Calculated properties

ordered Ge₀.₇₅Si₀.₂₅O₂ in P2/m, -1.6% uniaxial strain along [001]
functional: rigid-ion Morse (force field)
E_strained − E_unstrained: 2.555 meV/atom
applied uniaxial stress (σ > 0 for tension): -5.663 GPa

ordered W₀.₅Mo₀.₅SSe in P6̄m2, +1% biaxial strain in the (0001) plane
functional: GFN1-xTB (tight binding)
E_strained − E_unstrained: 2.159 meV/atom
mean in-plane stress σ∥ (positive = tensile): 1.870 GPa

θ-aluminium oxide in C2/m, +1.5% biaxial strain in the (001) plane
functional: rigid-ion Morse (force field)
E_strained − E_unstrained: 4.461 meV/atom
mean in-plane stress σ∥ (positive = tensile): 5.360 GPa

InSbPAs in Pmm2, +1.5% biaxial strain in the (010) plane, other dimensions held
functional: DFT (PBE)
E_strained − E_unstrained: 2.536 meV/atom
mean in-plane stress σ∥ (positive = tensile): 0.925 GPa

24R-silicon carbide in R3m, -1.5% biaxial strain in the (0001) plane
functional: MACE-MPA-0 (machine-learned potential)
E_strained − E_unstrained: 8.625 meV/atom
mean in-plane stress σ∥ (positive = tensile): -8.917 GPa

Al₂GaIn₄P₇ in R3m, -1.5% uniaxial strain along [11-20]
functional: SevenNet-0+D3(BJ) (machine-learned potential)
E_strained − E_unstrained: 1.241 meV/atom
applied uniaxial stress (σ > 0 for tension): -1.135 GPa

cubic perovskite barium titanium oxide, +0.5% uniaxial strain along [110]
functional: DFT (PBEsol)
E_strained − E_unstrained: 0.270 meV/atom
applied uniaxial stress (σ > 0 for tension): 1.460 GPa

ordered PbS₀.₂₅Se₀.₃₇₅Te₀.₃₇₅ in Pmm2, -1% uniaxial strain along [001]
functional: GFN1-xTB (tight binding)
E_strained − E_unstrained: 0.559 meV/atom
applied uniaxial stress (σ > 0 for tension): -0.657 GPa